tetragonal AgAlSe₄Si in I4̄ by r²SCAN+rVV10 => electron band mass 0.27 m_0
orthorhombic AlBa₃BrS₄ in Pnma by r²SCAN+rVV10 => electron band mass 0.79 m_0
metascolecite (CaAl₂Si₃O₁₀·2H₂O) by r2SCAN => electron band mass 0.53 m_0
cubic LiO₁₂Ra₄Sb₃ in Im3̄m by r2SCAN => electron band mass 0.37 m_0
orthorhombic Ga₂P₆Sr₅ in Pbam by r²SCAN+rVV10 => electron band mass 0.39 m_0
BaBSe3 in P21/c by r²SCAN+rVV10 => electron band mass 1.00 m_0
C10H6Br2 in Pnma by r²SCAN+rVV10 => electron band mass 2.90 m_0
cubic S₃Y₂ in Ia3̄ by r²SCAN+rVV10 => electron band mass 0.61 m_0